First-principles data

1. amorphous InGaZnO4 of low density (5.53 g/cm³), O atom (bonded to 1 In, 1 Ga and 1 Zn; 3.47 Å from the defect) at an O vacancy (charge +2; the missing O was bonded to 2 In and 1 Zn; nearest metals Zn at 2.8 Å, In at 2.9 Å, Zn at 3.2 Å, In at 3.3 Å and Ga at 3.6 Å): DFT (r2SCAN) (remark: such values missed their lab check; a learned potential made the glass) quadrupole coupling C_Q of ¹⁷O 3.72 MHz, field-gradient asymmetry η 0.64
2. Si (Fd-3m), Ni on Si's site at the Frank partial of interstitial type, Burgers vector 1/3⟨111⟩, line along ⟨110⟩, fault plane (111), core structure: 5/7 ring, with every atom fourfold, one defect per 15.4 Å of line: DFT (r2SCAN) distance from Ni to its nearest atom (in the bulk, charge -1) 2.25 Å, Löwdin charge of Ni (in the bulk, charge -1) 0.61 e, Hirshfeld moment of Ni (in the bulk, charge -1) 1.00 μB